RbInBr6 [P1] | r2SCAN+rVV10 shifted to the HSE06 gap | constringence: 8.1
C40H24CuN6O6 [P-1] | r2SCAN+rVV10 shifted to the HSE06 gap | constringence: 13
C11H11ClO3 [P2_1] | r2SCAN+rVV10 shifted to the HSE06 gap | constringence: 6.0
C26H6F10N2 [P-1] | r2SCAN+rVV10 shifted to the HSE06 gap | constringence: 9.5
C15H11ClN4 [P-1] | r2SCAN+rVV10 shifted to the HSE06 gap | constringence: 4.7
C14H12BF2NO2 [Cc] | r2SCAN+rVV10 shifted to the HSE06 gap | constringence: 5.2
K4GdNp3O12 [Im-3m] | r2SCAN shifted to the HSE06 gap | constringence: 13
C15H10Cl2N2O2 [P-1] | r2SCAN+rVV10 shifted to the HSE06 gap | constringence: 4.2
C12H10Br2N2Zn [P-1] | r2SCAN+rVV10 shifted to the HSE06 gap | constringence: 6.8
C11H14N2O4 [P-1] | r2SCAN+rVV10 shifted to the HSE06 gap | constringence: 6.6
C30H24N4 [P-1] | r2SCAN+rVV10 shifted to the HSE06 gap | constringence: 5.3
C12H16N6O6 [P2_1/c] | r2SCAN+rVV10 shifted to the HSE06 gap | constringence: 9.4
C13H9NO3 [P-1] | r2SCAN+rVV10 shifted to the HSE06 gap | constringence: 9.3
Li2AgSiF8 [Cmmm] | r2SCAN shifted to the HSE06 gap | constringence: 5.8
C12H10O4S2 [P-1] | r2SCAN+rVV10 shifted to the HSE06 gap | constringence: 4.9
C9H11N3S2 [P-1] | r2SCAN+rVV10 shifted to the HSE06 gap | constringence: 9.9